Computed values

When the S_Co substitution at the CSL Σ5 (310)[001] symmetric tilt boundary in CaF2-structured CoSi2 (one solute atom per 0.89 nm²) is calculated with r2SCAN (remark: not checked against measurements; a lower, rearranged form isn't counted), the energy change on moving the solute from a substitutional site in bulk CoSi2 to the most stable segregation site is -0.38 eV.
We ran RPBE on Ni substituting for Co at the coincidence interface of Si-terminated CoSi2(111) with β-Si3N4(0001) (one solute atom per 0.49 nm², matched at 4:1 surface cells, rotated by 0°, Si3N4 strained by -1.2% and -1.2%) (remark: not checked against measurements; an idealized interface, with no sites tried inside the Si3N4; depends on the coverage, as the cell is narrow) and found that its energy change on moving the solute from a substitutional site in bulk CoSi2 to the most stable segregation site is -0.14 eV.
When Al substituting for Co at the coincidence interface of Si-terminated CoSi2(111) with bcc Ta(110) (one solute atom per 1.22 nm², matched at 5:8 surface cells, rotated by 24.7°, Ta strained by 0.5% and -1.5%) is calculated with r2SCAN (remark: not checked against measurements; an idealized interface, with no sites tried inside the Ta), the energy change on moving the solute from a substitutional site in bulk CoSi2 to the most stable segregation site is -0.74 eV.
When Sn substituting for Si at the coincidence interface of Si-terminated CoSi2(111) with Ru(0001) (substituting for Si 2.5 Å from the interface plane, one solute atom per 0.86 nm², matched at 7:13 surface cells, rotated by 5.2°, Ru strained by 2% and 2%) is calculated with r2SCAN (remark: not checked against measurements; an idealized interface, with no sites tried inside the Ru), the impurity segregation energy with respect to a substitutional lattice site in bulk CoSi2 (negative if bound) is 0.28 eV.
When Ru replacing Si at the coincidence-lattice interface between Ti(0001) and Si-terminated CoSi2(111) (one solute atom per 0.86 nm², matched at 7:12 surface cells, rotated by 10.9°, Ti strained by -2.2% and -2.2%) is calculated with RPBE (remark: not checked against measurements; an idealized interface, with no sites tried inside the Ti; the partner has distorted; a lower, rearranged form isn't counted; the interface was relaxed in a higher electronic state), the energy change on moving the solute from a substitutional site in bulk CoSi2 to the most stable segregation site is -0.13 eV.